{"formula": "non-crystalline InGaZnO4", "case": "O atom (bonded to 1 In and 2 Ga; 2.64 Å from the defect) at interstitial H (charge -1; as H on metal; nearest metals Zn at 1.6 Å, Zn at 1.7 Å, Ga at 2.5 Å, Ga at 2.8 Å and In at 3.5 Å)", "xc": "LAK on r²SCAN geometries", "remark": "such values missed their lab check; a learned potential made the glass; usually not the lowest form at this charge; includes a lasting rearrangement of the glass", "nuclear quadrupole coupling constant C_Q of ¹⁷O [MHz]": 5.33}